Calculated properties

The band of the antisymmetric C-H stretch of CH3 bonded to C (6 modes per cell) at the reacting site after the step O-HfCl3* + tBuOH → O-HfCl2(OtBu)* + HCl (earlier: HfCl4 binds at O-H and loses Cl as HCl) on OH-terminated α-cristobalite SiO2(101) with 4.9 single Si-OH groups per nm² (A_cell = 1.6 nm²) was studied in DFT-PBEsol (remark: not checked against measurements; the product may have lower forms), where its IR intensity per cell with the field normal to the surface equals 35 km/mol.

Within HSE06 on r2SCAN geometries, an O atom (bonded to 4 Zn at 1.93 to 2.10 Å) in a-In–Ga–Zn–O with cation ratio In:Ga:Zn = 1:1:4 (non-defective cell, melt-quench realization 5) (remark: such values missed their lab check; a learned potential made the glass) is found to have a nuclear quadrupole coupling constant C_Q of ¹⁷O of 2.68 MHz.

a near-interface O_i at the GaN(0001)/HfO2 interface (3.3 Å into the GaN from interface 1, the Ga face, (0001), of GaN against HfO2, bonded to 4 Ga at charge +2, bonded to 2 Ga + 1 N at charge 0) was studied in HISS (remark: one site in one model; includes a wider rearrangement of the stack; the defect moves or rebonds away from this site; the same calculation in HSE06 missed its lab check), where its thermodynamic charge-state transition energy (+2/+1) from the valence band top of GaN equals 1.77 eV and its thermodynamic charge-state transition energy (+1/0) from the valence band top of GaN equals 1.91 eV.

Sc-O bond breaking by HF(aq) plus H3O⁺(aq) in Sc2O3 modeled as a Sc(OH)2(H2O)-OSc(OH)2(H2O) cluster (pathway with the new ligand coordinating to the metal first, 3 additional explicit waters, preformed etchant complex at 1 mol/L) was studied in r2SCAN-D4/SMD//B3LYP-D4 (remark: this method missed its lab check; includes the metal's uptake of water; the metal may hold too few waters; forms with a further bridge, which can be much lower, were left out), where its G_rel of the reactant complex (RC) at 25 °C, with the infinitely separated reactants set to zero equals -156.7 kJ mol⁻¹, its ΔG‡(TS1) vs. separated reactants (Sc–F formation, 25 °C) equals -135.1 kJ mol⁻¹, its ΔG of TS2 vs. separated reactants (Sc–O cleavage, 25 °C) equals -140.9 kJ mol⁻¹ and its G(product complex) − G(separated reactants) at 25 °C equals -175.0 kJ mol⁻¹.

Within DFT-r2SCAN, a Zn atom (bonded to 4 O; 3.65 Å from the defect) at an O vacancy holding two H (charge +2; as one H on metal and a hydroxyl; the missing O was bonded to 1 In, 1 Ga and 1 Zn; nearest metals Ga at 2.1 Å, Zn at 2.2 Å, In at 2.7 Å, Ga at 2.8 Å and Zn at 3.1 Å) in a-In–Ga–Zn–O with cation ratio In:Ga:Zn = 1:4:1 (remark: such values missed their lab check; a learned potential made the glass) is found to have a ⁶⁷Zn quadrupole coupling C_Q (eQV_zz/h) of 22.1 MHz and an asymmetry parameter of the nuclear quadrupole interaction of 0.64.

Fluorine on the oxygen site complexed with silicon on the germanium site in alpha-quartz germanium oxide (P3121, #152) (charge 0, spin 1/2, about C1 symmetry, nucleus: O with 1 Si at 1.62 Å and 1 Ge at 1.75 Å, 3.49 Å from the atom with the most spin) was studied in r2SCAN on HSE06 geometries (remark: this charge is never the stable one), where its ¹⁷O quadrupolar coupling constant C_Q equals -6.51 MHz and its spin density integrated over the atom's Voronoi cell equals 0.009 electrons.

the P21/c monoclinic phase of ZrO2 with La dopants on 12.5% of cation sites and Mo co-dopants on 6.25% (relaxed lattice parameters and positions (zero stress), one Zr26La4Mo2O64 SQS, no configurational averaging) was studied in DFT-r2SCAN (remark: not checked against measurements; the monoclinic phase is strongly distorted), where its minimum pseudocubic lattice parameter equals 5.191 Å, its intermediate pseudo-cubic cell parameter equals 5.233 Å and its longest pseudocubic lattice parameter equals 5.499 Å.

Within HSE06 on r2SCAN geometries, a Zn atom (bonded to 5 O at 2.02 to 2.24 Å) in amorphous indium zinc oxide with an atomic In:Zn ratio of 2:1 (non-defective cell, melt-quench realization 8) (remark: such values missed their lab check; a learned potential made the glass) is found to have a ⁶⁷Zn quadrupole coupling C_Q (eQV_zz/h) of -14.9 MHz.

Within r2SCAN+rVV10, acetic acid adsorbed on AlN(10-10), with one OH on each top Al and one H on each top N (coverage 1.08 per nm², intact) (remark: the surface is metastable, as it has a lower form) is found to have a Bader net charge on the adsorbed molecule or its fragments of -0.04 e and an adsorption-induced vacuum level shift of -0.14 eV.

Within G0W0@ωB97X-D3(BJ)//ωB97X-D3(BJ), gaseous Ru(iPrCp)2 (name: bis(isopropylcyclopentadienyl)ruthenium) (remark: not checked against measurements) is found to have an ionization energy of occupied level 1, counted from the highest, degenerate levels grouped of 7.2 eV, an ionization energy of occupied level 2, counted from the highest, degenerate levels grouped of 8.3 eV, an ionization energy of occupied level 3, counted from the highest, degenerate levels grouped of 9.8 eV, an ionization energy of occupied level 4, counted from the highest, degenerate levels grouped of 11.7 eV, an ionization energy of occupied level 5, counted from the highest, degenerate levels grouped of 12.0 eV and an ionization energy of occupied level 6, counted from the highest, degenerate levels grouped of 12.4 eV.

Within DFT-HSE06, phosphorus on the silicon site complexed with hydrogen in an interstitial position in zircon-type ZrSiO4 (most favourable atomic arrangement for each defect charge) (remark: the pair may not be bound; not checked against measurements) is found to have a charge-state transition level (+2/0) referenced to the VBM of 4.30 eV, a shift per unit pressure of the (+2/0) defect level measured from the valence band edge, E_T − E_V of -4 meV/GPa and a linear pressure coefficient of E_CBM − ε(+2/0) of 31 meV/GPa.

Nitrogen on the selenium site complexed with niobium on the tungsten site in 2H-tungsten diselenide (2H polytype, at the measured lattice, charge -1, Cs symmetry, atom: the defect's N, with 2 W and 1 Nb as neighbours) was studied in DFT-r2SCAN, where its highest single-atom vibrational wavenumber with all other atoms frozen equals 582 cm^-1, its ν̃_E (intermediate-stiffness axis, all other atoms fixed) equals 555 cm^-1 and its single-atom vibrational frequency in the softest direction with all other atoms frozen equals 546 cm^-1.

Within DFT-r2SCAN, an O atom (bonded to 2 In and 2 Zn; 3.24 Å from the defect) at interstitial H (charge -1; as a hydroxyl; nearest metals Ga at 2.3 Å, Zn at 2.4 Å, Zn at 2.5 Å, Zn at 2.6 Å and In at 2.6 Å) in melt-quenched amorphous InGaZnO4 (quench rate 3 K/ps) (remark: such values missed their lab check; a learned potential made the glass; it may ionize in a larger cell; metals trap two of the electrons, and in HSE06 such forms are almost never as stable as charge +1) is found to have a nuclear quadrupole coupling constant C_Q of ¹⁷O of 2.19 MHz and an asymmetry parameter of the nuclear quadrupole interaction of 0.84.

the aqueous reaction Si(OH)(NH2)2(OSiH3) + H2O2 → Si(OH)(NH2)2(OOH) + SiH3(OH) (undissociated molecules at 1 mol/L in pure water, no explicit solvent) was studied in LC-ωPBE-D3(BJ)/SMD//B3LYP-D4 (remark: checked against only a few measurements), where its Gibbs free energy of reaction at 25 °C equals 28.0 kJ mol⁻¹.

The reaction B2H6(g) → BH3* + BH3(g) (dissociative adsorption; one BH3 stays on the Ga atom) at the two atoms of one dimer (bare Ge and bare Ga) on H/Ge(001)-(2×1), H-covered everywhere but the reaction site (lateral cell area of 2.56 nm²) was studied in HSE06-D3(BJ)//r2SCAN+rVV10 with a ωB97M-V cluster correction (remark: r2SCAN+rVV10 missed its lab check on barriers; the products lie above the transition state; the saddle covers only part of the step), where its activation energy with respect to the adsorbed reactant equals 0.65 eV, its transition-state energy relative to the separated reactants equals 0.26 eV and its energetic span δE, max(E_j − E_i) with state j after state i, desorption included equals 0.98 eV.

Al(C2H5)2(hfac) adsorbed on Al/Cu-terminated η2-CuAl(001) (axes b < c < a) (hfac: hexafluoroacetylacetonate) was studied in detailed balance with unit sticking on r2SCAN+rVV10//rev-vdW-DF2 (remark: the same calculation in rev-vdW-DF2 missed its lab check on binding energies), where its log10 of the thermal desorption rate constant k_des in s⁻¹ at 200 °C equals -12.7, its log10 of the thermal desorption rate constant k_des in s⁻¹ at 300 °C equals -7.0 and its log10 of the thermal desorption rate constant k_des in s⁻¹ at 400 °C equals -3.0.